Calculated properties

Formula & Symmetry & Functional & Result \\
\hline
intermetallic SrEuAl₈ & Cmmm & GGA-PBE & V/N 21.8 Å³ per atom \\
Ni8Ge3Si & Pmm2 & r²SCAN & N(E) within ~0.4 eV of EF 0.531 states/eV per atom \\